HfZrS4 (#14)
functional: PBEsol
mass density: 5.082 g cm⁻³
mean NN distance: 2.504 Å
a-axis length: 6.764 Å
b-axis length: 6.257 Å
c: 6.762 Å
conventional-cell β: 114.7 °

LaYAl2O6 (#155), -1% uniaxial deformation along [0001]
functional: MACE-MPA-0 (machine-learned potential)
energy difference ΔE with respect to the unstrained lattice: 1.147 meV atom⁻¹
uniaxial stress (tension positive): -3.423 GPa

YTaSe4 (P-6m2), on the lattice of InTaSe4
functional: rev-vdW-DF2
calculated band gap: 0.0 eV

WTe2, isolated sheet, +1.6% equibiaxial in-plane strain
functional: PBEsol
mean NN distance: 2.722 Å
thickness d from the bottommost to the topmost atom: 3.582 Å
minimum first-shell coordination distance d_min of Te: 2.722 Å
distance from tellurium to the furthest atom in its first coordination sphere: 2.722 Å

K2CoNiF6 (#123)
functional: PBEsol
remark: doubtful: the run may have ended in a false, metastable or unconverged electronic or spin state
ΔHf: -2.1 eV per atom

Pb3S2Se (#164)
functional: WC
calculated direct gap Eg,dir: 0.177 eV

VMoN2 (#194)
functional: PBE
average volume per atom: 9 Å3/atom

Zn3As2S2Cl8 (C2/m), at 2 GPa
functional: PBEsol
average volume per atom: 21 Å3/atom